DFT results

According to DFT-PBEsol, rhombohedral Co3RuSi4 [R3, rhombohedral] (+4.5% (10-10) biaxial strain) has a calculated bandgap of 0.0 eV. According to DFT-r2SCAN, Mn2Co3Ni3 [Pmm2] (+4.5% shear strain between [100] and [001]) has a calculated bandgap of 0.0 eV. At the r²SCAN+D3(BJ) level, trigonal Mo2NbS3Se3 [P3m1, trigonal] shows a calculated bandgap of 0.0 eV. In experiments on unstrained SiC (21R, R3m), the band gap is 2.86 eV (exciton energy gap, at 4.2 or 6 K). At the PBE+D3 level, 21R-silicon carbide [R3m, rhombohedral] ([0001] axis strained uniaxially by +0.75%) shows a calculated bandgap of 2.1 eV. In experiments on unstrained BN (h-BN, P63/mmc), the band gap is 6.1 eV. According to rVV10, BN [Fmm2] (-2.4% uniaxial strain along [100]) has a calculated bandgap of 3.3 eV. According to HSE06@PBE, rhombohedral ordered AlP0.5As0.5 [R3m, rhombohedral] (+2.4% [0001]/[1-100] shear strain) has a calculated bandgap of 2.0 eV. At the PBE0 level, ScGa2In3N6 [C2/m] shows a calculated bandgap of 2.8 eV. According to DFT-HSE06, a free-standing 2D crystal of AsSbSeTe2 has a calculated bandgap of 0.9 eV.